DFT results

formula	symmetry	case	method	calculated smallest direct gap [eV]	observed
wurtzite aluminium nitride	P6_3mc, No. 186	[0001]–[11-20] shear strain: +3.6%	PW91	4.010	unstrained AlN (2H, P63mc): band gap = 6.2 eV (direct)
ZrTiSeS3O2	-	atomically thin sheet, isotropic in-plane strain of +2%	HSE06	1.877	-